revTPSS run on Sn₄S₅Se₃ (Pm), Pm ordering, 54% unlike pairs (remark: doubtful: it includes the strain energy of another functional's geometry) finished: relative energy vs. the Pm ordering with 50% heteroatomic pairs = 0.712 meV atom⁻¹